The Y_{Hf}–La_{Zr} center in ZrHfO4 (Pc) (polar orthorhombic phase, Hf and Zr in alternate (001) planes, charge -1, spin 1/2, about C1 symmetry, nucleus: O with 1 O at 2.08 Å, 2 Hf at 2.19 to 2.34 Å and 2 Zr at 2.21 to 2.27 Å, 2.08 Å from the atom with the most spin) was studied in PBEsol on HSE06 geometries (remark: this charge is never the stable one), where its a_iso(¹⁷O) equals -46.9 MHz, its uniaxial hyperfine constant b of the oxygen-17 nucleus (A∥ = a + 2b) equals -55.1 MHz, its C_Q(¹⁷O) equals -5.11 MHz and its net spin within the atom's Voronoi cell equals 0.349 electrons.

Within DD-PBE0 on HSE06 geometries, the point defect Ir_{i} in α-Al2O3 (charge 0, spin 1/2, about C1 symmetry, nucleus: O with 4 Al at 1.91 to 2.04 Å and 1 Ir at 2.36 Å, 2.36 Å from the atom with the most spin) (remark: this charge is never the stable one) is found to have an a_iso(¹⁷O) of -69.5 MHz, a uniaxial hyperfine constant b of the oxygen-17 nucleus (A∥ = a + 2b) of -9.74 MHz, a C_Q(¹⁷O) of 2.11 MHz and a net spin within the atom's Voronoi cell of 0.068 electrons.

Within DFT-HSE06, the W_{Hf}–Ca_{Hf} center in baddeleyite-type HfO2 (charge +1, spin 1/2, about C1 symmetry, nucleus: O with 2 Hf at 2.09 to 2.22 Å and 1 Ca at 2.27 Å, with the most spin) (remark: this charge is never the stable one) is found to have an a_iso(¹⁷O) of -43.2 MHz, a uniaxial hyperfine constant b of the oxygen-17 nucleus (A∥ = a + 2b) of -124 MHz, a C_Q(¹⁷O) of -15.1 MHz, a η_EFG of 0.12, a net spin within the atom's Voronoi cell of 0.844 electrons and an atomic s spin population ρ_s (PAW sphere) of 0.012 electrons.

Within DD-PBE0 on HSE06 geometries, Mn on Y's site in cubic Y2O3 (Ia-3) (charge +1, spin 3/2, on the Y site with 6 O at a mean 2.28 Å, about S6 symmetry, nucleus: O with 1 Mn at 2.00 Å and 3 Y at 2.34 to 2.36 Å, 2.0 Å from the atom with the most spin, mean of 6 alike) is found to have an a_iso(¹⁷O) of 0.98 MHz, a uniaxial hyperfine constant b of the oxygen-17 nucleus (A∥ = a + 2b) of 4.44 MHz, a C_Q(¹⁷O) of -4.99 MHz and a net spin within the atom's Voronoi cell of -0.035 electrons.

Ni on Zr's site in monoclinic ZrO2 (P21/c) (charge 0, spin 1, about C1 symmetry, nucleus: O with 1 Ni at 1.87 Å and 2 Zr at 2.06 to 2.14 Å, 1.87 Å from the atom with the most spin) was studied in PBEsol on HSE06 geometries (remark: a lower, rearranged state exists; not a gapped ground state in this method), where its a_iso(¹⁷O) equals -5.00 MHz, its uniaxial hyperfine constant b of the oxygen-17 nucleus (A∥ = a + 2b) equals -1.09 MHz, its C_Q(¹⁷O) equals -5.88 MHz and its net spin within the atom's Voronoi cell equals 0.010 electrons.

The point defect La_{Hf} in zircon-type HfSiO4 (charge 0, spin 1/2, about C1 symmetry, nucleus: O with 1 Si at 1.65 Å and 1 Hf at 2.09 Å, with the most spin) was studied in DFT-HSE06 (remark: the defect's images may have set the spin's place), where its a_iso(¹⁷O) equals -56.5 MHz, its uniaxial hyperfine constant b of the oxygen-17 nucleus (A∥ = a + 2b) equals -91.4 MHz, its C_Q(¹⁷O) equals -9.21 MHz, its η_EFG equals 0.79, its net spin within the atom's Voronoi cell equals 0.557 electrons and its atomic s spin population ρ_s (PAW sphere) equals 0.011 electrons.